First-principles data

monoclinic HfO₂, nearest-neighbor In(Hf)–In(Hf) pair, charge -1, spin 1/2, about C1 symmetry, nucleus: Hf with 7 O at 2.04 to 2.27 Å, 4.78 Å from the atom with the most spin; PBEsol on HSE06 geometries (remark: this charge is never the stable one); local spin population from Voronoi analysis 0.001 electrons
4H-CSi, point defect Tc(Si), 4H polytype, charge 0, spin 1/2, on the quasi-cubic site of Si, about C1 symmetry, nucleus: Si with 4 C at 1.88 to 1.90 Å, 3.02 Å from the atom with the most spin; r2SCAN on HSE06 geometries; local spin population from Voronoi analysis 0.018 electrons
HfZrO4 in Pc, Ag on Hf's site, polar orthorhombic phase, Hf and Zr in alternate (001) planes, charge -2, spin 1/2, about C1 symmetry, nucleus: Zr with 7 O at 2.05 to 2.24 Å, 3.44 Å from the atom with the most spin; HSE06 hybrid DFT; local spin population from Voronoi analysis -0.002 electrons; s-projected spin magnetization within the atom's PAW sphere -0.001 electrons; d contribution to the site's PAW-sphere spin magnetisation -0.001 electrons